Task: estimate the RPBE on rescaled rev-vdW-DF2 geometries result for a layer of atomic O on stepped Ru(10-15) (O coverage of 14.8 atoms/nm²) (remark: the same calculation in rev-vdW-DF2 missed its lab check on pure metals).
Answer: average adsorption energy per O atom relative to H2O(g) − H2(g), negative if exothermic 0.49 eV